DFT results

## CSi₂ in P3̄m1, No. 164
DFT-PBE results
theoretical band gap: 0.00 eV